{"formula": "the transition state for diffusion of F into the Mo(111) surface", "case": "1.9 F atoms/nm², between its most stable site on the surface and that up to 2.15 Å deep", "xc": "rev-vdW-DF2", "smaller of the two fluorine normal-mode frequencies transverse to the reaction path with the host immobilized [cm⁻¹]": 222, "F local vibrational mode (LVM) frequency, higher of two normal to the migration path, host frozen [cm⁻¹]": 388}
{"formula": "Zr segregated at the Σ3 (111)[1-10] symmetric tilt grain boundary in fcc Rh", "case": "site of lowest segregation energy, one solute atom per 0.75 nm²", "xc": "r²SCAN", "distance between the zirconium solute and its closest rhodium neighbor [angstrom]": 2.71, "QTAIM charge of the Zr solute [e]": 1.72, "Voronoi volume of the Zr solute [Å³]": 14.2}
{"formula": "a-SiO2 with 4.1 OH/nm²", "case": "etch step (*O)3Si(OH) + HF(g) + HF(g) → (*O)2SiF(OH) + *OH + HF(g) (HF breaking the Si-O back bond, with a second HF as the proton's relay), initial d(Si–O) = 1.60, 1.63, 1.64, 1.64 Å at one Si site, 1.45 nm² supercell", "xc": "transition-state theory on r²SCAN+rVV10", "remark": "this method missed its lab check on barriers; one patch of a glass that a learned potential made; one site of one small amorphous model; the surface is metastable, as it has a lower form", "log10(k/s⁻¹) from the adsorbed state at 25 °C": -7.9, "log10(k/s⁻¹) from the adsorbed state at 250 °C": 0.7, "log10(k/s⁻¹) from the adsorbed state at 600 °C": 5.2}
{"formula": "diffusion of the pair of substitutional Cu and a vacancy on Al sites along the coincidence interface of Al3Sc(111) with Ta-terminated WC-type TaN(0001)", "case": "1:4 surface unit cells, twist angle 0°, in-plane strain in TaN of -1.6% and -1.6%", "xc": "RPBE", "remark": "the same calculation in r2SCAN missed its lab check; an idealized interface", "E_segr vs the same defect in bulk Al3Sc (<0 = bound) [eV]": 0.61}